Calculated properties

tetragonal Zr₄NiGa (101) (P4/mcc), 8.2 Å film by LDA => density of states within about 0.2 eV of the Fermi level 1.133 states/eV per atom
monoclinic Ta₃WS₇Se (Cm), I substitutional on S (site 6 of 7), 1 in 21 by PET-OMAD-S (machine-learned potential) (remark: doubtful: it includes the strain energy of another functional's geometry) => substitution energy 0.51 eV
tetragonal Ag₂Al (100) (P4/nmm), 4.3 Å film by WC (remark: doubtful: it includes the strain energy of another functional's geometry) => surface energy 1.12 J/m²
monoclinic Sr₃CuPtO₆ (C2/c) by HSE06 (remark: not the ground state; doubtful) => calculated widest gap near the Fermi level 3.021 eV